Calculated properties

formula, theory, result
"GaAs with a GaP content of 40% and beryllium doping of 10^15.4 cm⁻³, for a growth temperature of 600 °C and an anion share of 0.7", VASP (PBEsol), log10 of the hole concentration in cm⁻³ 15.40; solid solubility as log10(atoms/cm³) 20.24; dopant supersaturation -1.19 eV
4H-SiC crystal grown at 2000 °C (anion share 1) with Al incorporated at 10^17.3 cm⁻³, our DFT code (r²SCAN), log10 of the hole concentration in cm⁻³ 16.95; log10 of the compensating charge density in cm⁻³ 12.86; dopant supersaturation -2.11 eV
"GaSb, doped with 10^17.4 cm⁻³ Sn, grown at 600 °C with anion share 0.5", VASP (PBEsol with hybrid band edges), log10 of the hole concentration in cm⁻³ 18.22; log10 of the compensating charge density in cm⁻³ 15.33; dopant supersaturation -0.653 eV
SnSe doped to 10^19.77 cm⁻³ with sodium and grown at 520 °C with the anion chemical potential a fraction 1 of the way from the anion-poor to the anion-rich limit, VASP (PBEsol with hybrid band edges), log10 of the hole concentration in cm⁻³ 19.78; log10 of the compensating charge density in cm⁻³ 15.35; dopant supersaturation -0.123 eV
Ga-doped Si with a doping level of 10^19.8 cm⁻³ and a growth temperature of 950 °C, VASP (PBEsol with hybrid band edges), log10 of the hole concentration in cm⁻³ 19.80; acceptor ionisation energy 0.0431 eV; log10 of the compensating charge density in cm⁻³ 15.82; dopant supersaturation 0.105 eV
CdTe doped to 10^16.65 cm⁻³ with phosphorus and grown at 800 °C in 10^0 bar of hydrogen with the anion chemical potential a fraction 0.2 of the way from the anion-poor to the anion-rich limit, our DFT code (r²SCAN), log10 of the hole concentration in cm⁻³ 17.00; acceptor ionisation energy 0.0498 eV; log10 of the compensating charge density in cm⁻³ 14.48; dopant supersaturation -1.05 eV
"Ge with 15% Si, doped with 10^19.85 cm⁻³ Ga, grown at 900 °C", "HSE (25% exact exchange in Si, 33% in Ge) defect energies with mass action", log10 of the hole concentration in cm⁻³ 19.85; dopant supersaturation -0.488 eV
"CuBr, doped with 10^18.3 cm⁻³ Li, grown at 225 °C with anion share 0.7", VASP (PBEsol with hybrid band edges), log10 of the hole concentration in cm⁻³ 15.31; log10 of the compensating charge density in cm⁻³ 19.42
"germanium containing 10^19.75 aluminum atoms per cm³, grown in a 10^−1.5 bar hydrogen atmosphere at 675 °C and then heat-treated at 675 °C", "HSE (25% exact exchange in Si, 33% in Ge) defect energies with mass action", log10 of the hole concentration in cm⁻³ 19.75; solid solubility as log10(atoms/cm³) 20.43; dopant supersaturation -0.368 eV
"MoS2, doped with 10^19.8 cm⁻³ Nb, grown at 1100 °C with anion share 0.76", HSE06 defect energies with mass action, log10 of the hole concentration in cm⁻³ 18.75; solid solubility as log10(atoms/cm³) 20.62; dopant supersaturation -0.656 eV
"SnS, doped with 10^20 cm⁻³ Na, grown at 700 °C with anion share 0.8", VASP (PBEsol), log10 of the hole concentration in cm⁻³ 20.12; solid solubility as log10(atoms/cm³) 20.69; dopant supersaturation -0.311 eV
"zinc-doped GaAs with a dopant concentration of 10^17 cm⁻³, annealed at 475 °C after growth at 475 °C, an anion share of 0.33 and a hydrogen partial pressure of 10^−1 bar", VASP (PBEsol with hybrid band edges), log10 of the hole concentration in cm⁻³ 16.98; acceptor ionisation energy 0.0223 eV; dopant supersaturation -0.508 eV
"GaP–InP alloy (45% InP) doped with Be to 10^18.27 cm⁻³, grown at 1000 °C, anion share 0.65 and a hydrogen partial pressure of 10^−1 bar, with a post-growth anneal at 475 °C", our DFT code (r²SCAN), log10 of the hole concentration in cm⁻³ 18.17; log10 of the compensating charge density in cm⁻³ 13.57; dopant supersaturation -0.515 eV
"GaAs, doped with 10^19.3 cm⁻³ Zn, grown at 720 °C with anion share 0.9 and 10^−1 bar of hydrogen, annealed at 550 °C", VASP (PBEsol with hybrid band edges), log10 of the hole concentration in cm⁻³ 19.29; acceptor ionisation energy 0.0223 eV; solid solubility as log10(atoms/cm³) 19.91; dopant supersaturation -0.251 eV
GaSb doped to 10^18.87 cm⁻³ with beryllium and grown at 400 °C with the anion chemical potential a fraction 0.8 of the way from the anion-poor to the anion-rich limit, VASP (PBEsol with hybrid band edges), log10 of the hole concentration in cm⁻³ 18.87; log10 of the compensating charge density in cm⁻³ 13.21; solid solubility as log10(atoms/cm³) 19.50; dopant supersaturation -0.189 eV
GaSe doped to 10^19 cm⁻³ with cadmium and grown at 900 °C with the anion chemical potential a fraction 1 of the way from the anion-poor to the anion-rich limit, HSE06 defect energies in mass action, log10 of the hole concentration in cm⁻³ 16.13
GaSb doped to 10^18.43 cm⁻³ with cadmium and grown at 700 °C with the anion chemical potential a fraction 0.9 of the way from the anion-poor to the anion-rich limit, our DFT code (r²SCAN), log10 of the hole concentration in cm⁻³ 18.45; acceptor ionisation energy 0.0120 eV; solid solubility as log10(atoms/cm³) 20.32; dopant supersaturation -0.666 eV
"CuGaSe2, doped with 10^16 cm⁻³ Zn, grown at 810 °C with anion share 1 and copper share 1", VASP (PBEsol with hybrid band edges), log10 of the hole concentration in cm⁻³ 18.28; log10 of the compensating charge density in cm⁻³ 20.3; dopant supersaturation -1.28 eV
"GaP, doped with 10^17.6 cm⁻³ Mg, grown at 720 °C with anion share 0.5 and 10^−1 bar of hydrogen, annealed at 550 °C", VASP (PBEsol with hybrid band edges), log10 of the hole concentration in cm⁻³ 17.51; acceptor ionisation energy 0.0392 eV; dopant supersaturation 0.136 eV
Ga-doped Ge with a doping level of 10^20.25 cm⁻³ and a growth temperature of 700 °C, "HSE (25% exact exchange in Si, 33% in Ge) defect energies with mass action", log10 of the hole concentration in cm⁻³ 20.25; solid solubility as log10(atoms/cm³) 20.56; dopant supersaturation -0.207 eV
"WS2 with 50% WSe2, doped with 10^19.6 cm⁻³ Nb, grown at 475 °C with anion share 0.7", VASP (PBEsol with hybrid band edges), log10 of the hole concentration in cm⁻³ 18.58; acceptor ionisation energy 0.163 eV; solid solubility as log10(atoms/cm³) 20.18; dopant supersaturation -0.191 eV
WS2 doped to 10^18 cm⁻³ with arsenic and grown at 900 °C with the anion chemical potential a fraction 0.1 of the way from the anion-poor to the anion-rich limit, VASP (PBEsol), log10 of the hole concentration in cm⁻³ 17.55; dopant supersaturation -0.549 eV
"ZnTe–CdTe alloy (10% CdTe) doped with P to 10^19 cm⁻³, grown at 950 °C, anion share 0.15 and a hydrogen partial pressure of 10^0 bar, with a post-growth anneal at 400 °C", our DFT code (r²SCAN), log10 of the hole concentration in cm⁻³ 19.00; acceptor ionisation energy 0.0452 eV; log10 of the compensating charge density in cm⁻³ 13.99; dopant supersaturation -0.726 eV
GaAs doped to 10^19.5 cm⁻³ with beryllium and grown at 550 °C with the anion chemical potential a fraction 0.7 of the way from the anion-poor to the anion-rich limit, our DFT code (r²SCAN), log10 of the hole concentration in cm⁻³ 19.50; log10 of the compensating charge density in cm⁻³ 12.78; dopant supersaturation -0.282 eV